Calculated properties

Al2SbAs in P-4m2, tetragonal
functional: revTPSS
enthalpy of mixing ΔH_mix from the F-43m end members AlAs and AlSb: 35.37 meV atom⁻¹